{"formula": "non-crystalline InGaZnO₄ formed by cooling at 3 kelvin per picosecond", "case": "O atom (bonded to 1 In, 1 Ga and 2 Zn; 2.76 Å from the defect) at an O vacancy (charge +2; the missing O was bonded to 1 In, 1 Ga and 2 Zn; nearest metals Zn at 2.1 Å, Zn at 2.3 Å, In at 2.5 Å, Zn at 3.0 Å and Ga at 3.1 Å)", "xc": "LAK on r²SCAN geometries", "remark": "such values missed their lab check; a learned potential made the glass; includes a lasting rearrangement of the glass", "NQCC C_Q for ¹⁷O [MHz]": -2.16}
{"formula": "amorphous Si₃N₄ with 4.3×10¹⁴ cm⁻² NH₂ and 4.3×10¹⁴ cm⁻² NH", "case": "reaction N-H* + MoOF4 → N-MoOF3* + HF, 1.16 nm² cell, gas at 10 Pa", "xc": "transition-state theory on rev-vdW-DF2//r²SCAN+rVV10", "remark": "this method missed its lab check on sticking probabilities; an electron probably moves on adsorption; its edge-sharing tetrahedra may be unusually reactive; one patch of a glass that a learned potential made; the slab has a lower form; with estimated vibrations", "Arrhenius activation energy at 250 °C, relative to the adsorbed state [eV]": 0.70, "log10 of the forward rate constant from the adsorbed state (s⁻¹) at 250 °C": 7.4}
{"formula": "CH(O)CHCHCHCH ring adsorbed on Mo(111)", "xc": "rev-vdW-DF2", "net atoms-in-molecules (AIM) charge of the adsorbate [e]": -1.46, "adsorption-induced work function change at a coverage of one adsorbate per 1.2 nm² [eV]": -0.20, "maximum harmonic vibrational wavenumber of the adsorbate [cm^-1]": 3034}
{"formula": "diamond cubic silicon", "case": "Sb-C pair (Sb_Si–Cᵢ), charge 0, spin 1/2, about Cs symmetry, nucleus: Si with 1 C at 1.77 Å, 2 Si at 2.31 Å and 1 Sb at 2.67 Å, 2.74 Å from the atom with the most spin", "xc": "PBEsol on HSE06 geometries", "remark": "the isotropic part lacks core polarization", "Fermi-contact hyperfine coupling a for silicon-29 [MHz]": -26.3, "b(²⁹Si) (A∥ = a + 2b) [MHz]": 0.41}
{"formula": "*CH₂ → *CH + *H on TaSi₂(101̄2) (Si-terminated)", "xc": "harmonic transition-state theory on r²SCAN+rVV10//rev-vdW-DF2", "remark": "the same calculation in rev-vdW-DF2 missed its lab check on barriers", "log10 of the reverse rate constant in s⁻¹ at 300 °C, per site at unit coverages": 6.3}
{"formula": "initially bare Al(110), after adsorbing 6.7 Cl per nm²", "case": "0.90 nm² cell", "xc": "r²SCAN+rVV10", "mean net atomic charge (Bader) of added Cl with 2 Al neighbours [e]": -0.88, "average Cl-Al distance for added Cl with 2 bonded Al neighbors [Å]": 2.354}
{"formula": "clean (100) facet of the cubic polymorph of TaN (distorted structure)", "case": "Si atom (in C3H9Si; bonded to 3 C, and to N of the surface) of reacted SiMe3(NMe2) (split into C3H9Si (on N) and C2H6N (on Ta)), coverage 0.65 per nm²", "xc": "RPBE ΔSCF on r²SCAN+rVV10 geometries", "remark": "its lab check passed, but had no case like this; the thin slab distorts; the surface is metastable, as it has a lower form; the slab is probably too thin, so it may be 0.4 eV off; other products may be lower", "binding energy of the Si 2p3/2 photoemission line (zero at the Fermi level, calibrated using one measured line) [eV]": 101.37}
{"formula": "coherently strained Os on TiN(111) with a full O monolayer where the next N layer would sit", "case": "3 monolayers", "xc": "r²SCAN+rVV10", "remark": "an idealized termination", "work function [eV]": 4.97, "shortest distance between the first layer and substrate O atoms [Å]": 2.07, "average Bader charge of the first-layer atoms [e]": 0.20, "magnitude of the Hirshfeld spin population N↑ − N↓ per atom in the top layer [Bohr magnetons]": 0.00, "surface-layer d-band centre with respect to the Fermi level [eV]": -1.50}
{"formula": "the first intermediate in the aqueous cleavage of the Si-N bond of Si(NH2)2(OH)-N(SiH3)2 (a cluster model of silicon nitride) by acid hydrolysis with H3O⁺", "case": "3 further explicit waters, etchant at 1 mol/L, associative path; at this point: adduct", "xc": "B3LYP-D4/C-PCM", "Si(central)–N(leaving) bond length [Å]": 1.747}
{"formula": "the reaction Ir(cyclo[CCH2CH2CHCHCH2CH2CH])(EtCp)* → Ir(EtCp)* + cyclo[CCH2CH2CHCHCH2CH2CH]* on Ir(211)", "xc": "harmonic transition-state theory on optB88-vdW//rev-vdW-DF2", "remark": "the same calculation in rev-vdW-DF2 missed its lab check on barriers; the barrier may be far too high, as the path may not begin at the reactant's lowest pose; only an estimate, as no saddle converged", "200 °C forward rate constant, log10(k/s⁻¹)": -5.6, "300 °C forward rate constant, log10(k/s⁻¹)": -1.9, "400 °C forward rate constant, log10(k/s⁻¹)": 0.7, "log10 of the reverse rate constant in s⁻¹ at 300 °C, per site at unit coverages": -6.5}
{"formula": "the gas-phase reaction H2O + Si(CH3)(OSiH3)3 → CH4 + Si(OH)(OSiH3)3", "case": "second reactant: a molecular model of a methyl; surface modeled: a low-k organosilicate", "xc": "transition-state theory with Eckart tunneling on PW6B95-D3(BJ)//ωB97X-D3(BJ)", "remark": "not checked against measurements", "log10(k_∞/cm³ molecule⁻¹ s⁻¹) at 100 °C": -38.7, "log10(k_∞/cm³ molecule⁻¹ s⁻¹) at 200 °C": -33.6, "log10(k_∞/cm³ molecule⁻¹ s⁻¹) at 300 °C": -30.2, "log10(k_∞/cm³ molecule⁻¹ s⁻¹) at 400 °C": -27.8}
{"formula": "α-cristobalite SiO2(101) with 4.9 single silanols per nm²", "case": "Si atom (in a molecule with no bond to the surface; bonded to 3 O and C) of intact adsorbed (3-aminopropyl)triethoxysilane, coverage 0.61 per nm²", "xc": "HSE06 ΔSCF on r²SCAN+rVV10 geometries", "remark": "not checked against measurements", "core-level Si 2p3/2 binding-energy shift (relative to Si bonded to 3 O and C in gaseous APTES) [eV]": 0.38}